DFT results

α-cristobalite SiO2(101) surface with 4.9 single silanol groups per nm², band of the O-H stretch of weakly hydrogen-bonded OH bonded to Si (the lower in wavenumber of 2 such; 2 modes per cell) at the reacting site after the step Zn-O-H* + HfCl4 → Zn-O-HfCl3* + HCl (earlier: ZnMe2 binds at O-H and loses Me as CH4, then H2O replaces the grafted group's Me with OH, releasing CH4), cell area 1.6 nm² by r²SCAN+rVV10 (remark: the product may have lower forms) -> average length of the stretching bonds 0.968 Å, Cartesian interatomic force constant along the bond 47.1 eV/Å², H-bond length, H to Cl or O 2.38 Å